First-principles data

Crystal; Space group; Functional; Result
Sn2Sr6NF; Fm-3m; r2SCAN+rVV10; "shear modulus 35.2 GPa; Young's modulus (Y) 82.8 GPa; Poisson's ratio σ 0.18; mass density 4.72 g/cc; bulk modulus under hydrostatic loading 42.7 GPa; A^U 0.01"
Mo2VNaO8; C2/m; r2SCAN+U shifted to the HSE06 gap; "refractive index in the long-wavelength limit 2.01; high-frequency dielectric constant 4.05; refractive index n (λ = 589 nm) 2.10; static electronic birefringence 0.009; optical birefringence at 589 nm 0.056; direct absorption onset at α = 1 μm⁻¹ 2.65 eV"